Simulation summary

[EAM (force field)] W5MoTa12 (P-1), far configuration: interaction energy of the pair (negative for attraction) = 0.004 eV
[r2SCAN+SOC] Sc7Y7Te2Se12 (R3), far configuration (remark: doubtful: it includes the strain energy of another functional's geometry): interaction energy of the pair (negative for attraction) = -0.059 eV
[rVV10] Sb12Se2Te21 (P1), far pair (remark: doubtful: the cell's symmetry or starting geometry may have kept it from a lower structure): interaction energy of the pair (negative for attraction) = -0.603 eV
[PET-MAD-S 1.6 (machine-learned potential)] TiV13Co2 (Cm), close pair (remark: doubtful: the cells may differ in a second way, such as a distortion that only some of them made, so their differences needn't come from the stated change): interaction energy of the pair (negative for attraction) = -0.337 eV
[HSE06 hybrid DFT] Sc5CNCl7 (P1), dopants close together (remark: doubtful: it includes the strain energy of another functional's geometry): interaction energy of the pair (negative for attraction) = 0.042 eV
[HSE12s] Au2Pd25Nb9 (C2), far configuration (remark: doubtful: it includes the strain energy of another functional's geometry): interaction energy of the pair (negative for attraction) = 0.080 eV
[HSE06 hybrid DFT] Ge2Si13As (P1), far pair (remark: doubtful: it includes the strain energy of another functional's geometry): interaction energy of the pair (negative for attraction) = 0.022 eV
[r2SCAN meta-GGA] Zn7NaO8 (P-4m2), far configuration (remark: doubtful): interaction energy of the pair (negative for attraction) = 0.207 eV
[PET-OMat-S (machine-learned potential)] Zn2Tl12Ba7S14 (P1), dopants close together (remark: doubtful: it includes the strain energy of another functional's geometry): interaction energy of the pair (negative for attraction) = -0.576 eV
[r2SCAN+SOC] Ru2Mo5MnC4N4 (P3m1), dopants close together (remark: doubtful: the cells may differ in a second way, such as a distortion that only some of them made, so their differences needn't come from the stated change): interaction energy of the pair (negative for attraction) = -0.533 eV
[SevenNet-l3i5 (machine-learned potential)] Ni17Si (C2/m), pair in the middle configuration: interaction energy of the pair (negative for attraction) = -0.143 eV
[PET-OMat-S (machine-learned potential)] Al2In5SiSb6 (P1), far configuration (remark: doubtful: the cells may differ in a second way, such as a distortion that only some of them made, so their differences needn't come from the stated change): interaction energy of the pair (negative for attraction) = 0.165 eV